Calculations on an O vacancy with added S (charge 0; 0.6 Å into the amorphous Al2O3 from the interface; nearest its centre are S at 0.0 Å, Al at 2.3 Å and Al at 2.3 Å) in a stack of a-Al2O3 on a-InGa3Zn2O8 with PBEsol on HSE06 geometries (remark: atoms' shifts narrowly missed their lab check; one small model of the interface; includes a wider rearrangement of the stack) yield a change in Al 2p binding energy on introducing the defect (initial-state model, single atom, lower in value of 2 kinds of site 2.3 Å from the defect centre) of -0.22 eV, an initial-state Al 2p BE shift due to the defect for the atom with the higher of 2 distinct values 2.3 Å from its center of 0.16 eV, a defect-induced initial-state Ga 2p core-level shift for one atom 2.5 Å from the defect center of 0.05 eV, a defect-induced initial-state O 1s core-level shift for one atom 2.8 Å from the defect center of -0.70 eV, a defect-induced initial-state Al 2p core-level shift for one atom 2.9 Å from the defect center of 0.23 eV and a defect-induced initial-state In 3d core-level shift for one atom 2.9 Å from the defect center of 0.10 eV.
Calculations on an O vacancy (charge +2; 4.2 Å into the amorphous Al2O3 from the interface; nearest its centre are Al at 1.6 Å, O at 1.8 Å and Al at 1.9 Å) in a stack of a-ZrO2 on a-Al2O3 with PBEsol on HSE06 geometries (remark: atoms' shifts narrowly missed their lab check; one small model of the interface; includes a wider rearrangement of the stack) yield a defect-induced initial-state Al 2p core-level shift for one atom 1.6 Å from the defect center of 0.20 eV, a defect-induced initial-state O 1s core-level shift for one atom 1.8 Å from the defect center of 0.45 eV, a defect-induced initial-state Al 2p core-level shift for one atom 1.9 Å from the defect center of -0.15 eV, a defect-induced initial-state O 1s core-level shift for one atom 1.9 Å from the defect center of 0.43 eV, a defect-induced initial-state O 1s core-level shift for one atom 2.0 Å from the defect center of 0.32 eV and a defect-induced initial-state O 1s core-level shift for one atom 2.6 Å from the defect center of -0.14 eV.
Calculations on Al on Mo's site (1.0 Å outside the electrode's outer plane; nearest its centre are Al at 0.0 Å, O at 1.8 Å and O at 1.9 Å) in a stack of Mo(110)/amorphous Al2O3/Mo(110) with an excess of 6.2 O atoms nm⁻² with PBEsol on r2SCAN geometries (remark: atoms' shifts narrowly missed their lab check; one small model of the interface; the stack has a lower, rebuilt form) yield a defect-induced initial-state Al 2p core-level shift for one atom 3.6 Å from the defect center of -0.01 eV and a defect-induced initial-state O 1s core-level shift for one atom 3.7 Å from the defect center of -0.02 eV.